Crystal, Symmetry, Case, Theory, Substitution energy [eV]
TlBiSSe, R3m, "platinum-on-thallium substitution (Pt_Tl), 1 in 7", PET-OMAD-S (machine-learned potential), 1.61